Computed values

According to HSE06, interstitial Cu in alpha-Al₂O₃ (charge +3, spin 1, about S6 symmetry, nucleus: O with 4 Al at 1.84 to 2.01 Å, 4.6 Å from the atom with the most spin, mean of 6 alike) has a principal ¹⁷O hyperfine value (smallest in size) of -0.01 MHz, a principal ¹⁷O hyperfine value (middle in size) of -0.02 MHz, a principal ¹⁷O hyperfine value (largest in size) of -1.97 MHz and a core-polarization part of the isotropic ¹⁷O hyperfine coupling of 0.45 MHz.
According to r2SCAN+rVV10//rev-vdW-DF2, the elementary step RuF₄* → RuF₃* + F* on the Al termination of RuAl(100) at 4.7 nm⁻² I precoverage (A = 1.07 nm²) (remark: this method puts whole depositions too far uphill) has a reaction energy (each species adsorbed separately) of -0.78 eV.
At the LDA level, monoclinic (P21/c) ZrO2 with Mg on 3.12% of the cation sites and compensating vacancies on 1.56% of the O sites (clamped to the polar phase's (001) plane at +2% biaxial strain, in its own lowest orientation, one quasi-random Zr31MgO63 cell) (remark: not checked against measurements) shows a mean static permittivity (at fixed strain) of 18.9, a static permittivity normal to the film (at fixed strain, with its long axis in the film's plane and its twofold axis in the film's plane) of 21.0, a mean optical permittivity of 5.19, a lowest principal static permittivity (at fixed strain) of 16.2, a middle principal static permittivity (at fixed strain) of 19.3 and a highest principal static permittivity (at fixed strain) of 21.1.
According to LDA, a rutile TiO₂ supercell (8 formula units) containing 1 oxygen vacancy and 2 Al substituting for Ti (lowest-energy config. found, (101) film, ε_biaxial = -1%, SG P1, ideal rutile a, b, c axes) (remark: not checked against measurements; undoped rutile TiO2 comes out much too soft; includes local shifts around the defects) has a mean polar displacement of Ti along a of 0.028 Å, a mean polar displacement of Ti along b of 0.028 Å, a mean polar displacement of Ti along c of 0.041 Å and an ionic polarization from formal charges of 10.4 μC/cm².